First-principles data

Within DFT-r2SCAN, Y2TiCo16 (R3m) is found to have a magnetic moment of 1.33 μ_B/atom.
Within DFT-r2SCAN, NaAmMo2O8 (I-4) is found to have a magnetic moment of 0.50 μ_B/atom.